HZO in Pc, substitutional Co impurity at the Hf site (Co(Hf)), polar orthorhombic phase, Hf and Zr in alternate (001) planes, charge -1, spin 2, about C1 symmetry, nucleus: O with 2 Zr at 2.09 to 2.22 Å, 1 Co at 2.22 Å and 1 Hf at 2.23 Å, 2.22 Å from the atom with the most spin / r2SCAN on HSE06 geometries (remark: in a test radical the isotropic part was over 25% off the all-electron value) / isotropic part of the ¹⁷O hyperfine tensor -11.0 MHz / ¹⁷O dipolar hyperfine coupling T (A∥ = a_iso + 2T) -4.05 MHz
quartz (silica) in P3221, Sn–S defect pair (Sn(Si)–S(O)), charge -1, spin 1/2, about C1 symmetry, nucleus: O with 1 Si at 1.59 Å and 1 Sn at 2.01 Å, 2.01 Å from the atom with the most spin / DD-PBE0 on HSE06 geometries / isotropic part of the ¹⁷O hyperfine tensor -116 MHz / ¹⁷O dipolar hyperfine coupling T (A∥ = a_iso + 2T) -24.7 MHz / CQ(¹⁷O) 3.84 MHz / ∫(ρ↑ − ρ↓) dV over the atom's Voronoi cell 0.151 electrons